Simulation summary

a shorted capacitor of wurtzite Al0.67Sc0.33N (0001) on Mo(110) and under Ti-ended TiN(111), 8 cation planes thick, ordered alloy with zigzag chains of the rarer cation, bcc Mo and rock-salt TiN strained to fit the film, abrupt single-domain model, polarized away from the top interface, at the interface that the polarization points toward
functional: r2SCAN+rVV10
remark: not checked against measurements; the top electrode is strained by up to 5.6%
areal density of contacts from the film's Sc to the electrode's Mo: 18.1 per nm²
shortest length of contacts from the film's Sc to the electrode's Mo: 2.78 Å
mean length of contacts from the film's Sc to the electrode's Mo: 3.49 Å

parallel-plate capacitor of wurtzite-type Al0.67Sc0.33N(0001) with both Mo(110) plates grounded, 8 cation planes thick, ordered alloy with zigzag chains of the rarer cation, bcc Mo strained to fit the film, abrupt single-domain model, with Nb in place of the metal of the electrode's first plane at its top interface, polarized toward the top interface, at the interface that the polarization points away from
functional: r2SCAN+rVV10
remark: not checked against measurements
areal density of contacts from the film's Sc to the electrode's Mo: 15.7 per nm²
shortest length of contacts from the film's Sc to the electrode's Mo: 2.75 Å
mean length of contacts from the film's Sc to the electrode's Mo: 3.28 Å